| Crystal | Symmetry | Functional | Remark | Calculated E_g [eV] |
|---|---|---|---|---|
| LaAgO2 | No. 166 | r²SCANh | - | 4.0 |
| RbNaCu6S4 | No. 8 | DD-r²SCANH with spin-orbit coupling | - | 1.4 |
| HoAgSe2 | No. 14 | HSE06 | 4f levels left out | 1.6 |
| LiBe4AlN4 | No. 15 | HSE06 | - | 5.6 |
| SnP4F2 | No. 6 | HSE06 | - | 1.2 |
| Pb2MgWO6 | R3 | r²SCAN | - | 2.7 |
| Rb2NaRhF6 | No. 225 | r²SCAN | - | 2.6 |
| ScTaRu2 | Fm-3m | HSE06 | - | 0.0 |